DFT results

With AM05, we obtain for As5Cu3NiSb3 in Pm, no. 6 a density of states within about 0.4 eV of the Fermi energy of 0.449 states/eV per atom.